First-principles data

Formula	Symmetry	Method	Average DOS within approximately ±0.2 eV of the Fermi level [states/eV per atom]	⟨vF⟩ [10⁵ m/s]
CuO (cupric oxide)	P4_2/mmc	DFT-LDA	0.553	3.014